{"formula": "carbon-containing Σ = 13 (510)[001] symmetrical tilt boundary in body-centred cubic W", "case": "interstitial, 1.3 solute atoms per nm²", "xc": "r2SCAN meta-GGA", "shortest C-W contact [Å]": 2.27, "net atomic charge of the C solute from Bader analysis [e]": -1.59, "additional expansion perpendicular to the boundary plane vs. the clean boundary [Å]": 0.02}